## bare Ru(0001) surface, ordered monolayer of the phosphonic acid C6H7O3P (R-PO(OH)2 → RPO3* + H2, R = phenyl), 3.97 molecules per nm², 2 per cell
optB88-vdW on rev-vdW-DF2 geometries results
remark: not checked against measurements
energy change per molecule on reaction of the gas with the uncoated surface (negative if energy is released): -2.52 eV

## Si$_4$O$_5$N$_2$/Si(001) stack, Si atom (bonded to 1 H at 1.50 Å, 3 O at 1.73 to 1.76 Å and 1 N at 1.82 Å; bonded to the added H; 3.1 Å into the amorphous Si4O5N2 from the interface) at interstitial H (charge -1; 4.2 Å into the amorphous Si4O5N2 from the interface) in a stack
PBEsol ΔSCF on HSE06 geometries results
remark: atoms' shifts narrowly missed their lab check; one small model of the interface; the frozen core made Si's shifts 12% too large in test molecules; includes this model's interface dipole
Si 2p binding energy minus its mean over interior atoms of the silicon without the defect: 2.10 eV
Si 2p ΔBE (initial-state part, ref. mean BE inside the Si without the defect): 0.44 eV
final-state shift ΔE$_{FS}$(Si 2p) from the mean line inside defect-free Si: 1.66 eV